Calculated properties

| compound | theory | remark | step-edge diffusion barrier (hopping along the step's foot) [eV] |
|---|---|---|---|
| stepped Ta(110) surface with a single Ir adatom at a close-packed step | r²SCAN+rVV10 | this method missed its lab check on barriers; the slab's magnetism may be an artefact | 0.693 |